DFT results

compound  space group  functional  result
LiFe2I2Br6  P-1  r2SCAN+U+rVV10  Fe–Br nearest-neighbor distance 2.33 Å; Fe–I nearest-neighbor distance 2.62 Å; Li–Br nearest-neighbor distance 2.68 Å
CaZn2  P63/mmc  DFT-r2SCAN  NN Zn–Zn separation 2.71 Å; Ca–Zn nearest-neighbor distance 3.15 Å
CuNbO3  R-3  DFT-r2SCAN  Nb–O nearest-neighbor distance 1.92 Å; Cu–O nearest-neighbor distance 2.05 Å
RbAg4Br7  Immm  r2SCAN+rVV10  Ag–Br nearest-neighbor distance 2.60 Å; Rb–Br nearest-neighbor distance 3.73 Å
RbAuPuS3  Cmcm  r2SCAN+rVV10  Au–S nearest-neighbor distance 2.39 Å; Pu–S nearest-neighbor distance 2.71 Å; Rb–S nearest-neighbor distance 3.32 Å
Ra2PdO4  I4/mmm  DFT-r2SCAN  Pd–O nearest-neighbor distance 2.03 Å; Ra–O nearest-neighbor distance 2.83 Å
HfNbMn  I4mm  DFT-r2SCAN  Nb–Mn nearest-neighbor distance 2.62 Å; Hf–Mn nearest-neighbor distance 2.76 Å
NaPdPtO4  Imma  DFT-r2SCAN  Pt–O nearest-neighbor distance 2.02 Å; Pd–O nearest-neighbor distance 2.05 Å; Na–O nearest-neighbor distance 2.23 Å